Simulation summary

TaMoS2Te2 [No. 187] by rev-vdW-DF2 -> a-axis lattice constant 3.318 Å, unit-cell edge length c 13.56 Å
LiF [Fm-3m], neutral F vacancy, 54-atom cell by hybrid DFT (HSE06) -> calculated largest gap near EF 6.885 eV, calculated energy separation between the highest filled and lowest empty states 2.296 eV, total magnetization of the cell 1 Bohr magnetons, largest local magnetic moment (spin contribution) 0.017 Bohr magnetons [expt.: undoped LiF (Fm-3m): band gap 14.0 eV]
GaAl2PAs2(11-20) [No. 156], 5.9-Å-thick slab by DFT-PBE -> calculated VBM–CBM gap 0.45 eV
cobalt platinum nickel silicide CoPt2NiSi4 [No. 6], neutral vacant Si site (VSi) (site 2 of 4), 32 atoms per supercell, pure elements as reference by AM05 (remark: doubtful: it includes the strain energy of another functional's geometry) -> defect formation energy 2.94 eV